formula	space group	system	theory	remark	result	experiment
LaYBiTe	R3m	Br on the Te site, 1 of 7 replaced	PET-MAD-S 1.6 (machine-learned potential)	-	substitution energy 0.6 eV	-
CdO	I4/mcm	(100) surface, 7.6 Å film	HSE06	-	surface energy σ 0.5 J/m^2	CdO (Fm-3m): mean surface energy = 0.5 J/m² (rough surface enthalpy from heat of dissolution of powder, heat of solution calorimetry)
Ru3Ni	P-6m2	Cu on the Ni site, 1 of 9 replaced	SevenNet-l3i5 (machine-learned potential)	-	substitution energy 0.1 eV	-
Sm6O6TeS2	P-31m	-	SevenNet-0 (machine-learned potential)	-	ΔH_f -3.0 eV atom⁻¹	-
Mg4IrPtSn2	P-6m2	Mn substituting for Ir, 1 in 4	PBEsol+DMFT	-	maximum long-time d-shell magnetic moment in the paramagnetic phase 2.869 μB; maximum instantaneous local moment of a d shell 3.103 μB	-
ordered In0.75Ga0.25P0.75Sb0.25(0 1 0) slab	Amm2	slab thickness = 20.9 Å	HSE06	-	surface energy σ 0.7 J/m^2	-
LaMn7O12	Im-3	neutral Mn monovacancy (4-fold site), 40-atom host supercell	HSE12	-	net spin magnetic moment per cell 49 μB; maximum spin magnetic moment on a single atom 3.681 μB	-
Hf2TiGa2	P4/mbm	Si on the Ga site, 1 of 12 replaced	PBEsol	doubtful: the cells may be in different spin or electronic states, so their differences needn't come from the stated change	spin polarization near the Fermi level 0.06 %; net spin magnetic moment per cell 2.84 μB; maximum spin magnetic moment on a single atom 0.556 μB	-
Sr2Ag2Ga	C2/c	-	PBEsol	-	volume per atom 26 Å3/atom	-
Ru5Co	P-3m1	Ag on the Ru site (site 5 of 5), with 10% silver	TASK	-	DOS near E_F (about ±0.4 eV) 0.828 states/eV per atom; spin polarization near the Fermi level -7.44 %; net spin magnetic moment per cell 3.51 μB; maximum spin magnetic moment on a single atom 1.872 μB	-
ZrSnSe4	P2/m	-	vdW-DF-cx	-	DOS near E_F (about ±0.2 eV) 0.263 states/eV per atom	-
CoSe	R3m	P on the Se site, 1 of 15 replaced	HSE06	-	DOS near E_F (about ±0.4 eV) 0.312 states/eV per atom	-
ScTeSe(0 1 0) slab	Cmcm	slab thickness = 14.5 Å	HSE06	-	work function 6.5 eV	-
Ni6In2N	Fm-3m	neutral N monovacancy, 36-site supercell, all Δμ = 0 relative to the elemental phases	r²SCAN+rVV10	-	formation energy 0.8 eV	-
Ti2Ir(1 0 0) slab	I4/mmm	slab thickness = 7.6 Å	r2SCAN	-	calculated E_gap 0.0 eV	-
AgNO3	P21212	-	HSEsol	-	calculated E_gap 3.9 eV	-
Ag2In3(1 0 0) slab	C2/m	slab thickness = 13.5 Å	rev-vdW-DF2	doubtful: it includes the strain energy of another functional's geometry	surface energy σ 0.6 J/m^2	-
Hf4Zr2TiN7	R3m	-	r2SCAN	-	DOS near E_F (about ±0.4 eV) 0.329 states/eV per atom	-
Pd5Au4Bi	P4/mmm	-	HSE06	doubtful: it includes the strain energy of another functional's geometry	ΔH_f -0.2 eV atom⁻¹	-
LaPtGa2Al(1 0 0) slab	Imm2	slab thickness = 4.3 Å	r²SCAN+SOC	doubtful: it includes the strain energy of another functional's geometry	surface energy σ 1.4 J/m^2	-
Zr2ZnO	Cmcm	-	HSE06	-	volume per atom 15 Å3/atom	-
Mg3Y2Au2	Cmmm	-	rMS-RPBEl	-	calculated E_gap 0.0 eV	-
Sn2Si7C3	Cm	-	MS2	-	DOS near E_F (about ±0.4 eV) 0.152 states/eV per atom	-
La2AuGe	P4/mmm	neutral interstitial Au, 32-atom host supercell	BLYP	-	DOS near E_F (about ±0.4 eV) 0.824 states/eV per atom	-